formula & case & functional & remark & result \\
\hline
amorphous In-Ga-O with In:Ga = 1:5 & O atom (bonded to 1 In and 2 Ga at 1.88 to 2.14 Å), defect-free, quenched sample 8 & r2SCAN meta-GGA & such values missed their lab check; a learned potential made the glass & nuclear quadrupole coupling constant C_Q of ¹⁷O 5.42 MHz; EFG asymmetry parameter η 0.43 \\
amorphous mixed oxide of indium, gallium and zinc in the atomic proportions 1:2:1 & O atom (bonded to 1 In and 2 Ga; 3.38 Å from the defect) at an O vacancy with one H 3.3 Å away (charge -1; as H on metal; the missing O was bonded to 2 Ga and 1 Zn; the metals nearest to the vacant site are In at 1.5 Å, Ga at 1.8 Å, Zn at 2.1 Å, In at 3.2 Å and Ga at 3.3 Å) & HSE06 on r2SCAN geometries & such values missed their lab check; a learned potential made the glass; metals trap two of the electrons, and in HSE06 such forms are almost never as stable as charge +1 & nuclear quadrupole coupling constant C_Q of ¹⁷O 5.40 MHz \\
amorphous In-Zn-O with In:Zn = 2:1 & O atom (bonded to 3 In and 1 Zn; 1.74 Å from the defect) at two interstitial H from a split H2 (charge 0; as one H on metal and a hydroxyl; the metals nearest to either H are Zn at 1.6 Å, Zn at 1.7 Å, In at 2.6 Å, Zn at 2.6 Å and In at 2.6 Å) & LAK on r2SCAN geometries & such values missed their lab check; a learned potential made the glass & nuclear quadrupole coupling constant C_Q of ¹⁷O 2.57 MHz \\
amorphous Ga-Zn-O with Ga:Zn = 1:1 & O atom (bonded to 2 Ga and 1 Zn; 3.55 Å from the defect) at an O vacancy holding one H (charge -1; as H on metal; the missing O was bonded to 2 Ga and 1 Zn; nearest metals Ga at 1.9 Å, Zn at 2.1 Å, Ga at 2.6 Å, Zn at 3.0 Å and Zn at 3.1 Å) & LAK on r2SCAN geometries & such values missed their lab check; a learned potential made the glass; metals trap two of the electrons & nuclear quadrupole coupling constant C_Q of ¹⁷O 4.77 MHz \\
amorphous mixed oxide of indium, gallium and zinc in the atomic proportions 5:1:6 & O atom (bonded to 3 In; 2.86 Å from the defect) at interstitial H (charge -1; as H on metal; nearest metals Zn at 1.6 Å, In at 2.0 Å, In at 3.3 Å, In at 3.3 Å and Zn at 3.4 Å) & HSE06 on r2SCAN geometries & such values missed their lab check; a learned potential made the glass; usually not the lowest form at this charge & nuclear quadrupole coupling constant C_Q of ¹⁷O 5.65 MHz \\
amorphous mixed oxide of indium, gallium and zinc in the atomic proportions 1:1:4 & O atom (bonded to 1 Ga and 3 Zn; 2.81 Å from the defect) at an O vacancy with one H 2.9 Å away (charge -1; as H on metal; the missing O was bonded to 4 Zn; the metals nearest to the vacant site are Zn at 1.1 Å, Zn at 1.6 Å, Zn at 2.2 Å, Zn at 3.2 Å and Zn at 3.3 Å) & HSE06 on r2SCAN geometries & such values missed their lab check; a learned potential made the glass; metals trap two of the electrons, and in HSE06 such forms are almost never as stable as charge +1; includes a lasting rearrangement of the glass & nuclear quadrupole coupling constant C_Q of ¹⁷O -1.96 MHz \\
amorphous mixed oxide of indium, gallium and zinc in the atomic proportions 1:4:1 & O atom (bonded to 3 Ga; 3.00 Å from the defect) at an O vacancy (charge +2; the missing O was bonded to 2 In and 1 Ga; nearest metals In at 2.3 Å, Ga at 2.7 Å, In at 2.8 Å, Ga at 3.1 Å and Ga at 3.3 Å) & LAK on r2SCAN geometries & such values missed their lab check; a learned potential made the glass & nuclear quadrupole coupling constant C_Q of ¹⁷O 5.83 MHz \\
amorphous mixed oxide of indium, gallium and zinc in the atomic proportions 1:3:2 & O atom (bonded to 2 Ga and 1 Zn at 1.87 to 1.96 Å), defect-free, quenched sample 6 & HSE06 on r2SCAN geometries & such values missed their lab check; a learned potential made the glass & nuclear quadrupole coupling constant C_Q of ¹⁷O 4.60 MHz \\
amorphous Ga-Zn-O with Ga:Zn = 1:5 & O atom (bonded to 1 Ga and 2 Zn; 3.47 Å from the defect) at an O vacancy (charge +2; the missing O was bonded to 4 Zn; nearest metals Zn at 2.1 Å, Zn at 2.6 Å, Zn at 2.7 Å, Zn at 2.8 Å and Zn at 3.4 Å) & HSE06 on r2SCAN geometries & such values missed their lab check; a learned potential made the glass & nuclear quadrupole coupling constant C_Q of ¹⁷O 5.23 MHz \\
amorphous mixed oxide of indium, gallium and zinc in the atomic proportions 1:1:2 & O atom (bonded to 1 In, 1 Ga and 2 Zn; 3.51 Å from the defect) at interstitial H (charge +1; as a hydroxyl; nearest metals Zn at 2.3 Å, Zn at 2.4 Å, Ga at 2.8 Å, Zn at 3.1 Å and Ga at 3.2 Å) & r2SCAN meta-GGA & such values missed their lab check; a learned potential made the glass & nuclear quadrupole coupling constant C_Q of ¹⁷O 3.99 MHz; EFG asymmetry parameter η 0.79 \\
amorphous InGaZnO4 (cooled at 3 K/ps) & O atom (bonded to 1 In and 3 Zn; 3.58 Å from the defect) at an O vacancy holding one H (charge -1; as H on metal; the missing O was bonded to 2 In and 1 Zn; nearest metals In at 1.8 Å, In at 1.9 Å, Zn at 2.2 Å, Ga at 3.3 Å and Zn at 3.5 Å) & r2SCAN meta-GGA & such values missed their lab check; a learned potential made the glass; it may ionize in a larger cell; metals trap two of the electrons, and in HSE06 such forms are almost never as stable as charge +1 & nuclear quadrupole coupling constant C_Q of ¹⁷O -2.29 MHz; EFG asymmetry parameter η 0.57 \\
amorphous In-Ga-O with In:Ga = 1:1 & O atom (bonded to 2 In and 1 Ga; 2.78 Å from the defect) at an O vacancy (charge 0; the missing O was bonded to 1 In and 2 Ga; nearest metals In at 1.3 Å, Ga at 1.6 Å, In at 3.5 Å, Ga at 3.5 Å and Ga at 3.5 Å) & HSE06 on r2SCAN geometries & such values missed their lab check; a learned potential made the glass; includes a lasting rearrangement of the glass & nuclear quadrupole coupling constant C_Q of ¹⁷O 5.57 MHz \\
amorphous In-Ga-O with In:Ga = 2:1 & O atom (bonded to 4 In; 2.82 Å from the defect) at an O vacancy holding one H (charge -1; as H on metal; the missing O was bonded to 2 In and 2 Ga; nearest metals In at 1.9 Å, Ga at 1.9 Å, Ga at 2.1 Å, In at 2.6 Å and Ga at 3.5 Å) & LAK on r2SCAN geometries & such values missed their lab check; a learned potential made the glass; metals trap two of the electrons, and in HSE06 such forms are almost never as stable as charge +1 & nuclear quadrupole coupling constant C_Q of ¹⁷O -1.87 MHz \\
amorphous mixed oxide of indium, gallium and zinc in the atomic proportions 2:1:3 & O atom (bonded to 2 In and 2 Zn; 2.47 Å from the defect) at interstitial H (charge -1; as H on metal; nearest metals Ga at 1.6 Å, Zn at 1.9 Å, Zn at 3.1 Å, In at 3.2 Å and In at 3.3 Å) & r2SCAN meta-GGA & such values missed their lab check; a learned potential made the glass; usually not the lowest form at this charge; includes a lasting rearrangement of the glass & nuclear quadrupole coupling constant C_Q of ¹⁷O 2.28 MHz; EFG asymmetry parameter η 0.30 \\
amorphous In-Ga-O with In:Ga = 3:1 & O atom (bonded to 3 In; 2.82 Å from the defect) at interstitial H (charge -1; as a hydroxyl; nearest metals In at 2.5 Å, In at 2.5 Å, In at 2.6 Å, In at 2.8 Å and In at 3.2 Å) & r2SCAN meta-GGA & such values missed their lab check; a learned potential made the glass; metals trap two of the electrons, and in HSE06 such forms are almost never as stable as charge +1; includes a lasting rearrangement of the glass & nuclear quadrupole coupling constant C_Q of ¹⁷O 4.27 MHz; EFG asymmetry parameter η 0.49 \\
amorphous In-Ga-O with In:Ga = 1:2 & O atom (bonded to 1 In and 2 Ga; 3.62 Å from the defect) at an O vacancy (charge 0; the missing O was bonded to 3 Ga; nearest metals Ga at 1.5 Å, Ga at 1.6 Å, Ga at 2.6 Å, In at 3.1 Å and Ga at 3.4 Å) & HSE06 on r2SCAN geometries & such values missed their lab check; a learned potential made the glass & nuclear quadrupole coupling constant C_Q of ¹⁷O 6.68 MHz \\
amorphous mixed oxide of indium, gallium and zinc in the atomic proportions 2:1:2 & O atom (bonded to 2 In, 1 Ga and 1 Zn; to 1 In, 1 Ga and 1 Zn without the defect; 2.75 Å from the defect) at interstitial H (charge -1; as H on metal; nearest metals In at 1.8 Å, In at 2.0 Å, Zn at 2.4 Å, Zn at 2.7 Å and In at 3.2 Å) & HSE06 on r2SCAN geometries & such values missed their lab check; a learned potential made the glass; usually not the lowest form at this charge & nuclear quadrupole coupling constant C_Q of ¹⁷O 1.91 MHz \\
amorphous Ga-Zn-O with Ga:Zn = 2:1 & O atom (bonded to 2 Ga and 1 Zn; 3.89 Å from the defect) at an O vacancy with one H 3.4 Å away (charge +1; as H on metal; the missing O was bonded to 2 Ga and 1 Zn; the metals nearest to the vacant site are Ga at 1.7 Å, Ga at 2.0 Å, Zn at 2.1 Å, Ga at 3.3 Å and Zn at 3.4 Å) & HSE06 on r2SCAN geometries & such values missed their lab check; a learned potential made the glass & nuclear quadrupole coupling constant C_Q of ¹⁷O 5.56 MHz \\
amorphous Ga-Zn-O with Ga:Zn = 1:2 & O atom (bonded to 2 Ga and 2 Zn at 1.86 to 2.37 Å), defect-free, quenched sample 3 & r2SCAN meta-GGA & such values missed their lab check; a learned potential made the glass & nuclear quadrupole coupling constant C_Q of ¹⁷O 3.74 MHz; EFG asymmetry parameter η 0.86 \\
amorphous Ga-Zn oxide (Ga:Zn = 5:1) & O atom (bonded to 2 Ga and 1 Zn; 3.64 Å from the defect) at an O vacancy (charge +2; the missing O was bonded to 3 Ga; nearest metals Ga at 1.6 Å, Ga at 2.2 Å, Ga at 2.6 Å, Ga at 3.3 Å and Ga at 3.4 Å) & r2SCAN meta-GGA & such values missed their lab check; a learned potential made the glass; includes a lasting rearrangement of the glass & nuclear quadrupole coupling constant C_Q of ¹⁷O 5.02 MHz; EFG asymmetry parameter η 0.46 \\
amorphous mixed oxide of indium, gallium and zinc in the atomic proportions 2:3:1 & O atom (bonded to 1 In, 1 Ga and 1 Zn; 2.78 Å from the defect) at an O vacancy with one H 2.0 Å away (charge -1; as H on metal; the missing O was bonded to 1 In and 2 Ga; the metals nearest to the vacant site are In at 1.5 Å, Ga at 2.0 Å, Ga at 2.6 Å, Zn at 3.3 Å and Ga at 3.4 Å) & LAK on r2SCAN geometries & such values missed their lab check; a learned potential made the glass; it may ionize in a larger cell; metals trap two of the electrons, and in HSE06 such forms are almost never as stable as charge +1 & nuclear quadrupole coupling constant C_Q of ¹⁷O 5.43 MHz \\
amorphous mixed oxide of indium, gallium and zinc in the atomic proportions 5:1:3 & O atom (bonded to 2 In and 1 Zn; to 2 In and 2 Zn without the defect; 1.32 Å from the defect) at interstitial H (charge -1; as a hydroxyl; nearest metals Ga at 2.3 Å, Zn at 2.4 Å, In at 2.7 Å, Zn at 2.8 Å and In at 2.9 Å) & LAK on r2SCAN geometries & such values missed their lab check; a learned potential made the glass; it may ionize in a larger cell; metals trap two of the electrons, and in HSE06 such forms are almost never as stable as charge +1; includes a lasting rearrangement of the glass & nuclear quadrupole coupling constant C_Q of ¹⁷O -2.77 MHz \\
amorphous mixed oxide of indium, gallium and zinc in the atomic proportions 3:1:1 & O atom (bonded to 2 In, 1 Ga and 1 Zn at 1.86 to 2.48 Å), defect-free, quenched sample 6 & HSE06 on r2SCAN geometries & such values missed their lab check; a learned potential made the glass & nuclear quadrupole coupling constant C_Q of ¹⁷O -3.31 MHz \\
am-Ga2O3 & O atom (bonded to 3 Ga at 1.83 to 1.85 Å), defect-free, quenched sample 8 & HSE06 on r2SCAN geometries & such values missed their lab check; a learned potential made the glass & nuclear quadrupole coupling constant C_Q of ¹⁷O 5.36 MHz \\
amorphous mixed oxide of indium, gallium and zinc in the atomic proportions 10:1:1 & O atom (bonded to 4 In at 2.14 to 2.26 Å), defect-free, quenched sample 7 & HSE06 on r2SCAN geometries & such values missed their lab check; a learned potential made the glass & nuclear quadrupole coupling constant C_Q of ¹⁷O 2.81 MHz \\
amorphous In-Zn-O with In:Zn = 1:2 & O atom (neighbours Zn at 1.93 Å (which has 4 O), Zn at 2.00 Å (3 O), In at 2.15 Å (5 O), Zn at 2.45 Å (6 O); 2.92 Å from the defect) at interstitial H (charge -1; as H on metal; nearest metals Zn at 1.6 Å, Zn at 1.8 Å, Zn at 2.5 Å, In at 2.9 Å and Zn at 3.3 Å) & HSE06 on r2SCAN geometries & such values missed their lab check; a learned potential made the glass; usually not the lowest form at this charge & nuclear quadrupole coupling constant C_Q of ¹⁷O 2.76 MHz; EFG asymmetry parameter η 0.28 \\
amorphous In-Ga-Zn oxide (In:Ga:Zn = 3:1:2) & O atom (bonded to 2 In and 2 Zn; 2.92 Å from the defect) at an O vacancy holding one H (charge -1; as H on metal; the missing O was bonded to 3 In; nearest metals In at 1.9 Å, In at 2.2 Å, In at 2.2 Å, Zn at 3.5 Å and Zn at 3.5 Å) & HSE06 on r2SCAN geometries & such values missed their lab check; a learned potential made the glass; it may ionize in a larger cell; metals trap two of the electrons, and in HSE06 such forms are almost never as stable as charge +1; includes a lasting rearrangement of the glass; the sign means little, as η is near 1 & nuclear quadrupole coupling constant C_Q of ¹⁷O 2.33 MHz \\
amorphous mixed oxide of indium, gallium and zinc in the atomic proportions 3:2:1 & O atom (bonded to 2 In and 2 Zn; 2.53 Å from the defect) at an O vacancy holding one H (charge -1; as H on metal; the missing O was bonded to 1 In, 1 Ga and 2 Zn; nearest metals Ga at 1.8 Å, Zn at 1.8 Å, In at 2.4 Å, Zn at 2.4 Å and Ga at 2.6 Å) & r2SCAN meta-GGA & such values missed their lab check; a learned potential made the glass; it may ionize in a larger cell; metals trap two of the electrons, and in HSE06 such forms are almost never as stable as charge +1 & nuclear quadrupole coupling constant C_Q of ¹⁷O 2.24 MHz; EFG asymmetry parameter η 0.79 \\
amorphous In-Zn-O with In:Zn = 1:3 & O atom (bonded to 1 In and 3 Zn at 1.96 to 2.23 Å), defect-free, quenched sample 7 & r2SCAN meta-GGA & such values missed their lab check; a learned potential made the glass & nuclear quadrupole coupling constant C_Q of ¹⁷O -2.21 MHz; EFG asymmetry parameter η 0.61 \\
amorphous In-Zn oxide (In:Zn = 5:1) & O atom (bonded to 3 In and 1 Zn; 3.84 Å from the defect) at interstitial H (charge -1; as H on metal; nearest metals In at 1.8 Å, In at 1.9 Å, In at 2.1 Å, Zn at 3.1 Å and In at 3.4 Å) & LAK on r2SCAN geometries & such values missed their lab check; a learned potential made the glass; the structure isn't a minimum in HSE06; usually not the lowest form at this charge; the sign means little, as η is near 1 & nuclear quadrupole coupling constant C_Q of ¹⁷O -1.75 MHz \\